* alpha-GaN, defect pair of a substitutional Ca impurity at the Ga site and a substitutional Ca impurity at the Ga site, charge -1, spin 1/2, about Cs symmetry, nucleus: N with 4 Ga at 1.93 to 1.96 Å, 2.94 Å from the atom with the most spin, mean of 2 alike: r²SCAN on HSE06 geometries C<sub>Q</sub>(¹⁴N) 0.30 MHz, N↑ − N↓ in the atom's Voronoi cell 0.049 electrons
* 2H-AlN, defect pair of a substitutional Li impurity at the Al site and a substitutional Hf impurity at the Al site, charge 0, spin 1/2, about C1 symmetry, nucleus: N with 4 Al at 1.88 to 1.90 Å, 2.89 Å from the atom with the most spin: r²SCAN on HSE06 geometries C<sub>Q</sub>(¹⁴N) 0.17 MHz, N↑ − N↓ in the atom's Voronoi cell 0.054 electrons
* β-Si3N4 (space group P63/m), Hg on Si's site, charge 0, spin 1, about Cs symmetry, nucleus: N with 2 Si at 1.71 Å and 1 Hg at 2.16 Å, 3.15 Å from the atom with the most spin: r²SCAN on HSE06 geometries C<sub>Q</sub>(¹⁴N) 3.68 MHz, N↑ − N↓ in the atom's Voronoi cell 0.472 electrons
* c-BN, defect pair of H in an interstitial position and a substitutional Mg impurity at the B site, charge -1, spin 1/2, about C3v symmetry, nucleus: N with 4 B at 1.54 to 1.61 Å, 1.83 Å from the atom with the most spin, mean of 3 alike: r²SCAN on HSE06 geometries (remark: this charge is never the stable one) C<sub>Q</sub>(¹⁴N) 0.23 MHz, N↑ − N↓ in the atom's Voronoi cell 0.054 electrons